Computed values

Crystal & Case & Method & Remark & Result \\
\hline
gallium vacancy near the interface of Al$_{2}$O$_{3}$ with the As-terminated (001) surface of In$_{0.5}$Ga$_{0.5}$As & at 2.4 Å into In$_{0.5}$Ga$_{0.5}$As off interface 1, the As-terminated In$_{0.5}$Ga$_{0.5}$As (001) upper face bordering Al$_{2}$O$_{3}$, with bonds to 4 As & DFT-HSE06 & one site in one model; this method missed its lab check & 75As isotropic hyperfine interaction at the main spin-bearing atom, charge state 0 186.6 MHz \\
the reaction HCOOH* → HCOO* + H* on Mo(110) precovered with 2.3 acac per nm² & 1.75 nm² cell, acac: acetylacetonate & rev-vdW-DF2 & the layer has a lower arrangement that the search missed & oxygen-hydrogen distance in the activated complex (bond being broken) 1.25 Å; abs(ν$_{imag}$) at the TS, rigid slab 1272 cm-1; net QTAIM charge on the adsorbate in the transition state -1.20 e; ZPE correction to the forward barrier -0.18 eV \\
Ge(100)-(2×1) whose dimer atoms each bear one Cl, after 6.3 O per nm² have adsorbed & removal of one surface atom as GeCl(g), in-plane supercell area: 1.28 nm2 & rev-vdW-DF2//r2SCAN+rVV10 & not checked against measurements; a rebuilt layer, which a real surface needn't reach; an upper bound & energy cost of removal at the easiest site found, with any ligands abstracted from the surface 3.24 eV \\
a Ga dangling bond (backed by three N) with added F near the interface of Si3N4 on the polar faces of GaN & 0.6 Å into the GaN from interface 1, the Ga face, (0001), of GaN against Si3N4 & DFT-r2SCAN & one site in one model; the defect moves or rebonds away from this site; the site was built around H, so may be tight; a lower structure may be missing; the passivant also bonds to other atoms; not checked against measurements & binding energy (positive if bound) relative to interstitial F 4.9 Å into the GaN, Fermi level at the CBM of GaN 3.63 eV \\